DFT results

hafnium titanium carbide (HfTi2C3) (space group Immm, No. 71) by r2SCAN -> ρ_ph(300 K) along the best-conducting direction (r2SCAN) 14.87 μΩ cm, ρ_max/ρ_min over crystal directions in r2SCAN 1.06, phonon contribution to the resistivity at 77 K (Ziman formula, r2SCAN meta-GGA) 0.73 μΩ cm, temperature coefficient of the phonon-limited resistivity at 300 K in r2SCAN 0.515 % per K, Drude relaxation time at 300 K (r2SCAN) 23.6 fs, ħω_p (r²SCAN) 3.68 eV
tantalum nickel telluride (TaNi2Te2) (space group Pnma, No. 62) by r2SCAN -> ρ_ph(300 K) along the best-conducting direction (r2SCAN) 37.42 μΩ cm, ρ_max/ρ_min over crystal directions in r2SCAN 48.32, phonon contribution to the resistivity at 77 K (Ziman formula, r2SCAN meta-GGA) 11.24 μΩ cm, temperature coefficient of the phonon-limited resistivity at 300 K in r2SCAN 0.352 % per K, Drude relaxation time at 300 K (r2SCAN) 10.0 fs, ħω_p (r²SCAN) 2.86 eV